Computed values

tantalum pentoxide (Ta₂O₅) (space group Pmmn), Sn_Ta, 12.5% Sn doping
functional: r2SCAN
remark: doubtful: the moment doesn't fit the electron count, so bands are partly filled on this k-mesh
net spin magnetisation per cell: 0.750 μ_B
largest atomic spin magnetic moment: 0.102 μ_B